compound  case  method  remark  isotropic ¹¹⁵In hyperfine coupling a [MHz]  axial ¹¹⁵In hyperfine coupling b (A∥ = a + 2b) [MHz]
bixbyite indium sesquioxide  In-site Be, charge +1, spin 1, on the In site with 6 O at a mean 2.19 Å, about C1 symmetry, nucleus: In with 6 O at 2.12 to 2.27 Å, 2.23 Å from the atom with the most spin  DD-PBE0 on HSE06 geometries  a lower, rearranged state exists; the isotropic part lacks core polarization  -36.5  -1.24